Calculated properties

rutile titania, Fe_Ti, charge +2, spin 2, about Cs symmetry, nucleus: Ti with 6 O at 1.86 to 2.08 Å, 2.98 Å from the atom with the most spin by HSE06 hybrid DFT (remark: hardly checked against measurements for such a metal) → isotropic hyperfine parameter a for ⁴⁷Ti -1.93 MHz, ⁴⁷Ti anisotropic hyperfine coupling b (A∥ = a + 2b) -0.42 MHz